At the an optimally tuned hybrid (PBE-based) level, Cs3 Ge1 Te3 (C2/c) shows a tuned share of exact exchange at short range of 34.0 % and a spread of the Wannier function that it's tuned on of 5.06 Å².
At the linear response in r2SCAN level, MoB₃ (molybdenum triboride) (R3̄m) shows an electron-phonon coupling λ of 0.24.